HSE06 on r²SCAN geometries gives a Ga atom (bonded to 5 O; 2.63 Å from the defect) at interstitial H (charge +1; as a hydroxyl; nearest metals Ga at 2.5 Å, Ga at 2.6 Å, Ga at 2.6 Å, Ga at 3.1 Å and Ga at 3.2 Å) in non-crystalline In–Ga–Zn oxide with [In]:[Ga]:[Zn] = 1:4:1 (remark: such values missed their lab check; a learned potential made the glass) a ⁷¹Ga NMR quadrupolar coupling parameter C_Q of 22.8 MHz.

LAK on r²SCAN geometries gives a Ga atom (bonded to 4 O; 2.91 Å from the defect) at interstitial H (charge -1; as H on metal; nearest metals Ga at 1.5 Å, In at 2.5 Å, Ga at 2.8 Å, Ga at 2.9 Å and Ga at 3.2 Å) in amorphous In-Ga mixed oxide with a molar In-to-Ga ratio of 1:5 (remark: such values missed their lab check; a learned potential made the glass; usually not the lowest form at this charge) a ⁷¹Ga NMR quadrupolar coupling parameter C_Q of 20.2 MHz.

r2SCAN predicts that a Ga atom (bonded to 4 O; 3.64 Å from the defect) at an O vacancy holding two H (charge 0; as two H on metals; the missing O was bonded to 3 Ga; nearest metals Ga at 1.9 Å, Ga at 2.3 Å, Ga at 2.7 Å, Ga at 3.0 Å and Ga at 3.3 Å) in amorphous In-Ga mixed oxide with a molar In-to-Ga ratio of 1:2 (remark: such values missed their lab check; a learned potential made the glass; includes a lasting rearrangement of the glass) has a ⁷¹Ga NMR quadrupolar coupling parameter C_Q of -11.8 MHz and an electric field gradient asymmetry parameter of 0.41.

HSE06 on r²SCAN geometries predicts that a Ga atom (bonded to 4 O and 1 H; to 4 O without the defect; 1.82 Å from the defect) at an O vacancy holding two H (charge 0; as two H on metals; the missing O was bonded to 3 Ga; nearest metals Ga at 1.7 Å, Ga at 1.9 Å, Ga at 2.1 Å, Zn at 2.9 Å and Ga at 3.0 Å) in amorphous Ga-Zn oxide (Ga:Zn = 5:1) (remark: such values missed their lab check; a learned potential made the glass) has a ⁷¹Ga NMR quadrupolar coupling parameter C_Q of 15.3 MHz.

r2SCAN gives a Ga atom (bonded to 4 O; 3.51 Å from the defect) at interstitial H (charge -1; as a hydroxyl; nearest metals Ga at 2.4 Å, Zn at 2.7 Å, Ga at 2.8 Å, Ga at 3.0 Å and Ga at 3.0 Å) in amorphous Ga-Zn mixed oxide with a molar Ga-to-Zn ratio of 2:1 (remark: such values missed their lab check; a learned potential made the glass; metals trap two of the electrons) a ⁷¹Ga NMR quadrupolar coupling parameter C_Q of 15.9 MHz and an electric field gradient asymmetry parameter of 0.23.

r2SCAN predicts that a Ga atom (bonded to 4 O; 2.76 Å from the defect) at interstitial H (charge -1; as H on metal; nearest metals Ga at 1.6 Å, Ga at 1.8 Å, Ga at 2.8 Å, Ga at 2.9 Å and Ga at 3.0 Å) in glassy Ga2O3 (remark: such values missed their lab check; a learned potential made the glass; usually not the lowest form at this charge) has a ⁷¹Ga NMR quadrupolar coupling parameter C_Q of -23.8 MHz and an electric field gradient asymmetry parameter of 0.58.

LAK on r²SCAN geometries gives a Ga atom (bonded to 5 O; 3.16 Å from the defect) at an O vacancy (charge 0; the missing O was bonded to 1 In, 1 Ga and 2 Zn; nearest metals Ga at 1.7 Å, Zn at 2.0 Å, In at 2.4 Å, Zn at 2.5 Å and Ga at 3.2 Å) in non-crystalline In–Ga–Zn oxide with [In]:[Ga]:[Zn] = 3:2:1 (remark: such values missed their lab check; a learned potential made the glass; the sign means little, as η is near 1) a ⁷¹Ga NMR quadrupolar coupling parameter C_Q of 13.5 MHz.

HSE06 on r²SCAN geometries gives a Ga atom (bonded to 4 O; 3.62 Å from the defect) at interstitial H (charge +1; as a hydroxyl; nearest metals Zn at 2.4 Å, Ga at 2.4 Å, Zn at 2.5 Å, Zn at 2.7 Å and Ga at 2.9 Å) in amorphous Ga-Zn mixed oxide with a molar Ga-to-Zn ratio of 1:2 (remark: such values missed their lab check; a learned potential made the glass; the sign means little, as η is near 1) a ⁷¹Ga NMR quadrupolar coupling parameter C_Q of 12.8 MHz.